Calculated properties

PtTe (space group R-3m), Pt 4f core level, reference: platinum, in space group 225
functional: DFT (r2SCAN)
binding energy from the Fermi level: 71.75 eV
binding energy shift: 0.68 eV
initial state part of the shift: -0.01 eV
screening part of the shift: 0.68 eV

Mn2 O8 W1 Zr1 (space group Cmmm, #65)
functional: r²SCAN+U and HSE06
static dielectric constant: 29

CaV3O7 (space group Pnma)
functional: r²SCAN+U
rms displacement along one axis at 298 K (Ca): 0.088 Å
rms displacement along one axis at 298 K (V): 0.074 Å
rms displacement along one axis at 298 K (O): 0.100 Å

Sr4NiO6 (space group R-3c), at 600 K
functional: r²SCAN+U
frequency below which heat is carried in 100 nm grains (50%): 76 cm-1
frequency below which heat is carried in 100 nm grains (90%): 226 cm-1